Computed values

dried amorphous SiO2, with strained, exposed Si and 1.4 free OH per nm², reaction MoOCl4 → MoOCl4* (with its Mo=O added across a bond of the surface's Si, which opens), 1.45 nm² cell, gas at 10 Pa by transition-state theory on HSE06-D3(BJ)//r2SCAN+rVV10 (remark: r2SCAN+rVV10 missed its lab check on sticking probabilities; one patch of a glass that a learned potential made; the slab has a lower form; with estimated vibrations) -> log10 of the rate constant of the reaction from the adsorbed state in s⁻¹ (250 °C) 7.3
amorphous Si3N4 with 4.3 NH2 and 4.3 NH per nm², reaction N-H* + WCl5 → N-WCl4* + HCl at a full inhibitor layer of acetic acid (bound by AcOH + NH2* → C2H3O2* + NH3; 4.3 per nm²), 1.16 nm² cell, gas at 10 Pa by transition-state theory on HSE06-D3(BJ)//r2SCAN+rVV10 (remark: not checked against measurements; its edge-sharing tetrahedra may be unusually reactive; one patch of a glass that a learned potential made; the slab has a lower form; with estimated vibrations) -> log10 of the rate constant of the reaction from the adsorbed state in s⁻¹ (400 °C) 0.0